When the first intermediate in the aqueous cleavage of the Si-N bond of Si(OSiH3)(NH2)2-NHSiH3 (a cluster model of silicon oxynitride) by HF (3 further explicit waters, etchant at 1 mol/L, associative path; at this point: adduct) is calculated with ωB97M-V/SMD//B3LYP-D4, the Wiberg bond order between the central Si and the leaving N is 0.77, the intrinsic atomic orbital (IAO) charge on the Si center is 1.80 e, the intrinsic atomic orbital (IAO) charge of the departing nitrogen is -1.18 e and the bond order (Wiberg) of the new Si–F linkage is 0.46.

We ran ωB97M-V/SMD//B3LYP-D4 on the first TS in the Si-N bond-breaking reaction of OH⁻(aq) with the SiCN model cluster Si(CH3)(OH)2-NHSiH3 (3 further explicit waters, etchant at 1 mol/L, associative path; at this point: Si-O forms) and found that its Wiberg bond order between the central Si and the leaving N is 0.72, its intrinsic atomic orbital (IAO) charge on the Si center is 1.75 e, its intrinsic atomic orbital (IAO) charge of the departing nitrogen is -1.18 e and its WBI(Si–O, forming) is 0.18.

When the third transition state for Si–N bond breaking in silicon nitride wet etching by aqueous HF2⁻ (cluster model SiF3-NH2) (3 further explicit waters, etchant at 1 mol/L, associative path; at this point: Si-O forms) is calculated with ωB97M-V/SMD//B3LYP-D4, the Wiberg bond order between the central Si and the leaving N is 0.50, the intrinsic atomic orbital (IAO) charge on the Si center is 2.06 e, the intrinsic atomic orbital (IAO) charge of the departing nitrogen is -0.80 e and the WBI(Si–O, forming) is 0.05.

We ran ωB97M-V/SMD//B3LYP-D4 on the second intermediate in the aqueous cleavage of the Si-N bond of Si(NH2)2F-NH2 (a cluster model of silicon nitride) by OH⁻ (3 further explicit waters, etchant at 1 mol/L, associative path; at this point: adduct) and found that its Wiberg bond order between the central Si and the leaving N is 0.80, its intrinsic atomic orbital (IAO) charge on the Si center is 1.80 e, its intrinsic atomic orbital (IAO) charge of the departing nitrogen is -1.05 e and its bond order (Wiberg) of the new Si–O linkage is 0.73.

When the third transition state in the aqueous cleavage of the Si-N bond of Si(NHSiH3)(OSiH3)(OH)-NHSiH3 (a cluster model of silicon oxynitride) by acid hydrolysis with H3O⁺ (3 further explicit waters, etchant at 1 mol/L, associative path; at this point: H transfer) is calculated with ωB97M-V/SMD//B3LYP-D4, the Wiberg bond order between the central Si and the leaving N is 0.40, the intrinsic atomic orbital (IAO) charge on the Si center is 1.81 e and the intrinsic atomic orbital (IAO) charge of the departing nitrogen is -0.93 e.

When the first transition state in the aqueous cleavage of the Si-N bond of Si(SiH3)(NH2)2-NHSiH3 (a cluster model of silicon-rich nitride) by acid hydrolysis with H3O⁺ (3 further explicit waters, etchant at 1 mol/L, associative path; at this point: Si-O forms) is calculated with ωB97M-V/SMD//B3LYP-D4, the Wiberg bond order between the central Si and the leaving N is 0.84, the intrinsic atomic orbital (IAO) charge on the Si center is 1.33 e, the intrinsic atomic orbital (IAO) charge of the departing nitrogen is -1.17 e and the WBI(Si–O, forming) is 0.12.

When the first intermediate in the aqueous cleavage of the Si-N bond of Si(NH2)(OH)2-NH2 (a cluster model of silicon nitride) by water (3 further explicit waters, in pure water, associative path; at this point: adduct) is calculated with ωB97M-V/SMD//B3LYP-D4, the Wiberg bond order between the central Si and the leaving N is 0.42, the intrinsic atomic orbital (IAO) charge on the Si center is 1.78 e and the intrinsic atomic orbital (IAO) charge of the departing nitrogen is -0.77 e.

We ran ωB97M-V/SMD//B3LYP-D4 on the fourth transition state in the aqueous cleavage of the Si-N bond of Si(NH2)2F-NHSiH3 (a cluster model of silicon nitride) by HF with H3PO4 (3 further explicit waters, etchant at 1 mol/L, its parts already together, associative path; at this point: 2 H transfers) and found that its Wiberg bond order between the central Si and the leaving N is 0.64, its intrinsic atomic orbital (IAO) charge on the Si center is 1.85 e and its intrinsic atomic orbital (IAO) charge of the departing nitrogen is -1.20 e.

We ran ωB97M-V/SMD//B3LYP-D4 on the second intermediate in the aqueous cleavage of the Si-N bond of Si(OH)3-N(SiH3)2 (a cluster model of silicon nitride) by F⁻ (3 further explicit waters, etchant at 1 mol/L, associative path; at this point: adduct) and found that its Wiberg bond order between the central Si and the leaving N is 0.33, its intrinsic atomic orbital (IAO) charge on the Si center is 1.90 e, its intrinsic atomic orbital (IAO) charge of the departing nitrogen is -1.11 e and its bond order (Wiberg) of the new Si–F linkage is 0.53.

When the first intermediate in the aqueous cleavage of the Si-N bond of Si(NH2)3-NHSi(CH3)3 (a cluster model of SiCN) by water (helped by H3PO4) (3 further explicit waters, etchant at 1 mol/L, associative path; at this point: adduct) is calculated with ωB97M-V/SMD//B3LYP-D4, the Wiberg bond order between the central Si and the leaving N is 0.72, the intrinsic atomic orbital (IAO) charge on the Si center is 1.70 e, the intrinsic atomic orbital (IAO) charge of the departing nitrogen is -1.13 e and the bond order (Wiberg) of the new Si–O linkage is 0.40.

When the seventh transition state in the aqueous cleavage of the Si-N bond of Si(NHSiH3)2F-NHSiH3 (a cluster model of silicon nitride) by water (helped by H3PO4) (3 further explicit waters, etchant at 1 mol/L, associative path; at this point: H transfer) is calculated with ωB97M-V/SMD//B3LYP-D4, the Wiberg bond order between the central Si and the leaving N is 0.43, the intrinsic atomic orbital (IAO) charge on the Si center is 1.80 e and the intrinsic atomic orbital (IAO) charge of the departing nitrogen is -0.94 e.

We ran ωB97M-V/SMD//B3LYP-D4 on the fourth transition state in the aqueous cleavage of the Si-N bond of Si(NH2)3-N(SiH3)2 (a cluster model of silicon nitride) by water (helped by NH3) (3 further explicit waters, etchant at 1 mol/L, associative path; at this point: H transfer) and found that its Wiberg bond order between the central Si and the leaving N is 0.45, its intrinsic atomic orbital (IAO) charge on the Si center is 1.69 e and its intrinsic atomic orbital (IAO) charge of the departing nitrogen is -1.21 e.

We ran ωB97M-V/SMD//B3LYP-D4 on the first transition state in the aqueous cleavage of the Si-N bond of Si(NHSiH3)F2-NHSiH3 (a cluster model of silicon nitride) by acid hydrolysis with H3O⁺ (3 further explicit waters, etchant at 1 mol/L, associative path; at this point: Si-O forms) and found that its Wiberg bond order between the central Si and the leaving N is 0.61, its intrinsic atomic orbital (IAO) charge on the Si center is 1.99 e, its intrinsic atomic orbital (IAO) charge of the departing nitrogen is -1.00 e and its WBI(Si–O, forming) is 0.06.

We ran ωB97M-V/SMD//B3LYP-D4 on the second intermediate for Si-N bond breaking in silicon nitride wet etching (cluster model Si(NHSiH3)2F-NHSiH3, aqueous, H2O attack assisted by NH3) (3 further explicit waters, etchant at 1 mol/L, associative path; at this point: adduct) and found that its Wiberg bond order between the central Si and the leaving N is 0.41, its intrinsic atomic orbital (IAO) charge on the Si center is 1.78 e, its intrinsic atomic orbital (IAO) charge of the departing nitrogen is -0.94 e and its bond order (Wiberg) of the new Si–O linkage is 0.70.

We ran ωB97M-V/SMD//B3LYP-D4 on the second transition state in the aqueous cleavage of the Si-N bond of Si(SiH3)(NH2)2-NHSiH3 (a cluster model of silicon-rich nitride) by OH⁻ (3 further explicit waters, etchant at 1 mol/L, associative path; at this point: Si-N breaks and H transfer) and found that its Wiberg bond order between the central Si and the leaving N is 0.44, its intrinsic atomic orbital (IAO) charge on the Si center is 1.40 e and its intrinsic atomic orbital (IAO) charge of the departing nitrogen is -1.05 e.

When the first intermediate in the aqueous cleavage of the Si-N bond of Si(NH2)2F-NHSiH3 (a cluster model of silicon nitride) by HF (4 further explicit waters, etchant at 1 mol/L, associative path; at this point: adduct) is calculated with ωB97M-V/SMD//B3LYP-D4, the Wiberg bond order between the central Si and the leaving N is 0.77, the intrinsic atomic orbital (IAO) charge on the Si center is 1.86 e and the intrinsic atomic orbital (IAO) charge of the departing nitrogen is -1.19 e.

When the second transition state in the aqueous cleavage of the Si-N bond of Si(NH2)3-NHSi(OH)3 (a cluster model of silicon nitride) by acid hydrolysis with H3O⁺ (3 further explicit waters, etchant at 1 mol/L, associative path; at this point: H transfer) is calculated with ωB97M-V/SMD//B3LYP-D4, the Wiberg bond order between the central Si and the leaving N is 0.71, the intrinsic atomic orbital (IAO) charge on the Si center is 1.73 e and the intrinsic atomic orbital (IAO) charge of the departing nitrogen is -1.21 e.

We ran ωB97M-V/SMD//B3LYP-D4 on TS2 for Si–N cleavage in Si(OH)3-N(CH3)2 (SiCN cluster model) by F⁻ in water (3 further explicit waters, etchant at 1 mol/L, associative path; at this point: Si-N breaks) and found that its Wiberg bond order between the central Si and the leaving N is 0.21, its intrinsic atomic orbital (IAO) charge on the Si center is 1.88 e and its intrinsic atomic orbital (IAO) charge of the departing nitrogen is -0.49 e.

We ran ωB97M-V/SMD//B3LYP-D4 on the third intermediate in the aqueous cleavage of the Si-N bond of Si(NHSiH3)F2-NHSiH3 (a cluster model of silicon nitride) by HF with H3O⁺ (3 further explicit waters, etchant at 1 mol/L, its parts already together, associative path; at this point: adduct) and found that its Wiberg bond order between the central Si and the leaving N is 0.59, its intrinsic atomic orbital (IAO) charge on the Si center is 1.99 e and its intrinsic atomic orbital (IAO) charge of the departing nitrogen is -0.99 e.

We ran ωB97M-V/SMD//B3LYP-D4 on the second transition state in the aqueous cleavage of the Si-N bond of Si(OH)3-NHSiF3 (a cluster model of silicon nitride) by water (3 further explicit waters, in pure water, associative path; at this point: Si-N breaks and H transfer) and found that its Wiberg bond order between the central Si and the leaving N is 0.44, its intrinsic atomic orbital (IAO) charge on the Si center is 1.85 e and its intrinsic atomic orbital (IAO) charge of the departing nitrogen is -1.12 e.

When the third transition state in the aqueous cleavage of the Si-N bond of Si(OPO(OH)2)(OH)2-NHSiH3 (a cluster model of nitride in phosphoric acid) by water (helped by H3PO4) (3 further explicit waters, etchant at 1 mol/L, associative path; at this point: Si-N breaks) is calculated with ωB97M-V/SMD//B3LYP-D4, the Wiberg bond order between the central Si and the leaving N is 0.17, the intrinsic atomic orbital (IAO) charge on the Si center is 1.92 e and the intrinsic atomic orbital (IAO) charge of the departing nitrogen is -0.99 e.

We ran ωB97M-V/SMD//B3LYP-D4 on TS1 for Si–N cleavage by HF in the SiBN cluster model Si(NH2)3-NHBH2 in aqueous solution (3 further explicit waters, etchant at 1 mol/L, associative path; at this point: Si-F forms) and found that its Wiberg bond order between the central Si and the leaving N is 0.70, its intrinsic atomic orbital (IAO) charge on the Si center is 1.76 e, its intrinsic atomic orbital (IAO) charge of the departing nitrogen is -0.95 e and its WBI(Si–F, forming) is 0.12.

When the first intermediate in the aqueous cleavage of the Si-N bond of SiF3-N(SiH3)2 (a cluster model of silicon nitride) by acid hydrolysis with H3O⁺ (3 further explicit waters, etchant at 1 mol/L, associative path; at this point: adduct) is calculated with ωB97M-V/SMD//B3LYP-D4, the Wiberg bond order between the central Si and the leaving N is 0.77, the intrinsic atomic orbital (IAO) charge on the Si center is 1.99 e, the intrinsic atomic orbital (IAO) charge of the departing nitrogen is -1.34 e and the bond order (Wiberg) of the new Si–O linkage is 0.37.

When the third transition state in the aqueous cleavage of the Si-N bond of Si(CH3)(NH2)2-NHSiH3 (a cluster model of SiCN) by acid hydrolysis with H3O⁺ (3 further explicit waters, etchant at 1 mol/L, associative path; at this point: H transfer) is calculated with ωB97M-V/SMD//B3LYP-D4, the Wiberg bond order between the central Si and the leaving N is 0.64, the intrinsic atomic orbital (IAO) charge on the Si center is 1.66 e and the intrinsic atomic orbital (IAO) charge of the departing nitrogen is -1.07 e.

We ran ωB97M-V/SMD//B3LYP-D4 on the second intermediate in the aqueous cleavage of the Si-N bond of SiF3-NHSiH3 (a cluster model of silicon nitride) by water (helped by ethylenediamine) (3 further explicit waters, etchant at 1 mol/L, associative path; at this point: adduct) and found that its Wiberg bond order between the central Si and the leaving N is 0.76, its intrinsic atomic orbital (IAO) charge on the Si center is 1.93 e, its intrinsic atomic orbital (IAO) charge of the departing nitrogen is -1.19 e and its bond order (Wiberg) of the new Si–O linkage is 0.72.

When the sixth transition state in the aqueous cleavage of the Si-N bond of Si(NH2)2F-NHSiH3 (a cluster model of silicon nitride) by acetic acid (3 further explicit waters, etchant at 1 mol/L, associative path; at this point: H transfer) is calculated with ωB97M-V/SMD//B3LYP-D4, the Wiberg bond order between the central Si and the leaving N is 0.46, the intrinsic atomic orbital (IAO) charge on the Si center is 1.79 e and the intrinsic atomic orbital (IAO) charge of the departing nitrogen is -0.93 e.

We ran ωB97M-V/SMD//B3LYP-D4 on the sixth transition state in the aqueous cleavage of the Si-N bond of Si(NH2)2F-NHSiH3 (a cluster model of silicon nitride) by H3PO4 (2 further explicit waters, etchant at 1 mol/L, associative path; at this point: Si-N breaks) and found that its Wiberg bond order between the central Si and the leaving N is 0.04, its intrinsic atomic orbital (IAO) charge on the Si center is 1.91 e and its intrinsic atomic orbital (IAO) charge of the departing nitrogen is -1.03 e.

We ran ωB97M-V/SMD//B3LYP-D4 on the intermediate in the aqueous cleavage of the Si-N bond of Si(OH)3-NHSiF3 (a cluster model of silicon nitride) by F⁻ (3 further explicit waters, etchant at 1 mol/L, associative path; at this point: adduct) and found that its Wiberg bond order between the central Si and the leaving N is 0.67, its intrinsic atomic orbital (IAO) charge on the Si center is 1.88 e, its intrinsic atomic orbital (IAO) charge of the departing nitrogen is -1.21 e and its bond order (Wiberg) of the new Si–F linkage is 0.41.

We ran ωB97M-V/SMD//B3LYP-D4 on the second intermediate in the aqueous cleavage of the Si-N bond of Si(OH)3-NH2 (a cluster model of silicon nitride) by F⁻ (4 further explicit waters, etchant at 1 mol/L, associative path; at this point: adduct) and found that its Wiberg bond order between the central Si and the leaving N is 0.42, its intrinsic atomic orbital (IAO) charge on the Si center is 1.89 e, its intrinsic atomic orbital (IAO) charge of the departing nitrogen is -0.77 e and its bond order (Wiberg) of the new Si–F linkage is 0.50.

We ran ωB97M-V/SMD//B3LYP-D4 on the fifth transition state in the aqueous cleavage of the Si-N bond of SiH2(NH2)-NHSiH3 (a cluster model of hydrogen-rich nitride or polysilazane) by F⁻ (3 further explicit waters, etchant at 1 mol/L, associative path; at this point: Si-N breaks) and found that its Wiberg bond order between the central Si and the leaving N is 0.21, its intrinsic atomic orbital (IAO) charge on the Si center is 1.37 e and its intrinsic atomic orbital (IAO) charge of the departing nitrogen is -1.00 e.

We ran ωB97M-V/SMD//B3LYP-D4 on the third transition structure along the Si–N scission pathway for the aqueous reaction of HF with silicon nitride modeled as a Si(NH2)3-NHSiH3 cluster (3 further explicit waters, etchant at 1 mol/L, associative path; at this point: H transfer) and found that its Wiberg bond order between the central Si and the leaving N is 0.41, its intrinsic atomic orbital (IAO) charge on the Si center is 1.77 e and its intrinsic atomic orbital (IAO) charge of the departing nitrogen is -0.95 e.

We ran ωB97M-V/SMD//B3LYP-D4 on the fifth transition state in the aqueous cleavage of the Si-N bond of Si(NH2)2(OH)-NHSiH3 (a cluster model of silicon nitride) by HF2⁻ with NH4⁺ (3 further explicit waters, etchant at 1 mol/L, its parts already together, associative path; at this point: H transfer) and found that its Wiberg bond order between the central Si and the leaving N is 0.45, its intrinsic atomic orbital (IAO) charge on the Si center is 1.84 e and its intrinsic atomic orbital (IAO) charge of the departing nitrogen is -0.93 e.